InAl3N4 (space group Pm) / DFT-PBEsol / mean atomic volume 11.6 Å³/atom
orthorhombic ordered Mn₂In₀.₅Al₀.₅ (space group Cmmm) / DFT-HSE06 (remark: doubtful: it relaxed to a cell whose proportions differ from the given one's by over 8%) / N(E) within ~0.2 eV of E_F 0.575 states/eV per atom
RbLi2SbBr6 (space group R-3), -1.6% biaxial strain in the (0001) plane / DFT-HSE06 / lattice parameter a 6.851 Å / unit cell dimension c 25.23 Å / D_calc 3.403 g/cm³ / average distance from each atom to its closest neighbor 2.798 Å / shortest Li–neighbor distance in the first coordination shell 2.712 Å / first-shell Li bond distance (max.) 2.789 Å
rhombohedral In₅PBi₂Sb₂ (space group R3m) / HSE12s / mean atomic volume 34.2 Å³/atom
rhombohedral In₂Al₅As₅Sb₂ (space group R3m) / DFT-PBEsol / wavenumber of the lowest-lying optical phonon at the Brillouin zone centre (negative if imaginary) 27.84 cm-1 / average κ_L at room temperature 13.91 W/m-K / lattice thermal conductivity perpendicular to the c axis at room temperature 16.35 W/m-K / c-axis lattice thermal conductivity at room temperature 9.051 W/m-K / isotopically pure lattice thermal conductivity κ_pure at room temperature, averaged over x, y and z 13.97 W/m-K
NiC2N2Se2 (space group C2/m) / r2SCANh / largest atomic spin magnetic moment 1.535 μB
orthorhombic Hf₂ZrPt₃Ni₃Zn₃ (space group Imm2) / DFT-PBEsol / N(E) within ~0.4 eV of E_F 0.611 states/eV per atom / ω_max(Γ) of the simulation cell 213.4 cm-1
tetragonal GdTeCl (space group P4/nmm) / SevenNet-l3i5 (machine-learned potential) / wavenumber of the lowest-lying optical phonon at the Brillouin zone centre (negative if imaginary) 40.46 cm-1
rhombohedral SrAg₂Ga (space group R-3m), under uniaxial strain of -0.8% in the [1-100] direction / DFT-HSE06 / wavenumber of the lowest-lying optical phonon at the Brillouin zone centre (negative if imaginary) 44.69 cm-1
monoclinic Tl₂MoO₂S₂ (space group C2/c), constrained to the K₂MoO₂S₂ lattice / DFT-HSE06 / average distance from each atom to its closest neighbor 2.184 Å / average nearest-neighbor distance at the 3-coordinate Tl site 2.879 Å
orthorhombic Pb₃O₄ (space group Pbam), (100)-plane biaxial strain: +1.5%, cell clamped out of plane / DFT-PBEsol / calculated electronic band gap 0.89 eV [lab value: unstrained Pb3O4 (red lead, P42/mbc): band gap 2.25 eV]
InGa4N5 (space group Imm2) / PET-OMat-S (machine-learned potential) / ΔH_f -0.38 eV per atom
tetragonal FeGe₂ (space group I4/mcm) / DFT-HSE06 (remark: doubtful) / mean atomic volume 15.0 Å³/atom
cubic KNa₂As (space group Fm-3m) / DFT (LDA) / ΔH_f -0.42 eV per atom
cubic MgAu₄Sn (space group F-43m) / DFT-r2SCAN / mean atomic volume 19.8 Å³/atom
trigonal SrScZn₂Ga₂ (space group P-3m1) / DFT-r2SCAN / D_calc 5.342 g/cm³ / average distance from each atom to its closest neighbor 2.732 Å / lattice parameter a 4.367 Å / unit cell dimension c 7.582 Å / average nearest-neighbor distance at the 12-coordinate Sc site 2.910 Å